At the r2SCAN with independent particles and HSE06's gap, at 1064 nm level, Ag₂KPS₄ (space group I4̄2m) (gap: HSE06, wavelength: 1064, thickness: 500) shows a refractive index at 1064 nm, if that lies below the direct gap of 2.33 and a birefringence at 1064 nm, if that lies below the direct gap of 0.139.